Task: estimate the PBEsol result for F$_{6}$ZnZr (P-31c, no. 163).
Answer: energy of formation -3.2 eV/atom

Q: What does HSEsol give for CsTlLi2Br4 (I-42m) (remark: doubtful)?
A: The mean electron mass is 0.51 m_e.